Computed values

HSE06 run on monoclinic Pd4AuCuSn4 (Pm, no. 6), [010] axis strained uniaxially by +3.6% finished: density of states within about 0.2 eV of the Fermi level = 0.263 states/eV per atom, uniaxial stress, positive in tension = 3.771 GPa